Computed values

Q: What does PBE+D3(BJ) give for wurtzite CdSe (P63mc)?
A: The computed band gap is 0.63 eV.
Measurements on it find a band gap of 1.74 eV (300 K).

Task: estimate the hybrid DFT (HSE06) result for the (1 1 0) face of antifluorite K<sub>2</sub>O (Fm-3m, #225) (9.0 Å thin film).
Answer: ionization potential 3.18 eV

Task: estimate the r2SCAN+SOC result for a neutral Ba vacancy in BaSr3 (Fm-3m) (32-atom cell).
Answer: density of states within about 0.4 eV of the Fermi level 1.406 states/eV per atom

Task: estimate the SevenNet-0 (machine-learned potential) result for a neutral vacant Te site (site 1 of 4) in ZrSnTe<sub>4</sub> (P3m1, #156) (24-atom supercell, elemental reference states) (remark: doubtful: it includes the strain energy of another functional's geometry).
Answer: defect formation energy 2.11 eV

Task: estimate the DFT (r2SCAN) result for Be<sub>3</sub>ZnS<sub>2</sub>Te<sub>2</sub> (R3m, #160).
Answer: elastic Debye temperature 388.9 K

Task: estimate the DFT-PBE result for the (1 0 0) face of Co<sub>2</sub>GeSi (P2<sub>1</sub>, #4) (9.1 Å thin film).
Answer: surface energy 1.44 J/m²

Q: What does DFT (r2SCAN) give for a Sb substitutional on Pb (next to 5 S and 1 Te) in Pb<sub>7</sub>S<sub>5</sub>Te<sub>2</sub> (P-1, #2) (1 out of 14)?
A: The substitution energy is 1.61 eV.

Task: estimate the hybrid DFT (HSE06) result for a (001)-oriented film of NaAsF<sub>6</sub> (thickness: approx. 8 Å, indexing: ordered cell, substitution: Cl for outermost F).
Answer: computed band gap 5.44 eV

Q: What does MACE-MPA-0 (machine-learned potential) give for CaZrS<sub>3</sub> (Pnma, #62)?
A: The energy of formation is -1.73 eV per atom.

Task: estimate the DFT-PBE result for LaYGa<sub>2</sub>O<sub>6</sub> (R32, #155).
Answer: density 6.519 g/cm³, mean distance to the nearest neighbour 2.061 Å, lattice constant a 5.546 Å, lattice constant c 13.29 Å, mean distance from La to its 3 nearest neighbours 2.366 Å and mean distance from Y to its 3 nearest neighbours 2.245 Å

Q: What does DFT-PBEsol give for a Pd substitutional on Cu (site 2 of 2) in BaCu (P6<sub>3</sub>/mmc, #194) (dopant: Pd, 25%) (remark: doubtful: the average over energy may be far from the value at the Fermi level itself, and can even change the other way)?
A: The density of states within about 0.4 eV of the Fermi level is 0.749 states/eV per atom.

Q: What does hybrid DFT (HSE06) give for InGaSSe (P3m1)?
A: The computed widest gap near the Fermi level is 1.520 eV and the computed gap between filled and empty levels is 1.520 eV.